Computed values

formula	space group	system	method	remark	highest Γ-point phonon frequency [cm^-1]
BaSrAg2S2Se	Cm	at 3 GPa	DFT-r2SCAN	without LO-TO splitting	273
RuPtO4	Cmmm	-	DFT-r2SCAN	without LO-TO splitting	734